Simulation summary

1. rearranged form of bare monoclinic HfO2(001), after replacing 0.9 O per nm² by S, A = 1.05 nm² per surface cell: r²SCAN+rVV10 (remark: from a provisional projection) mean S-Hf ICOHP (added S bonded to 3 Hf) -3.48 eV, mean S-Hf bond order ICOBI (added S bonded to 3 Hf) 0.62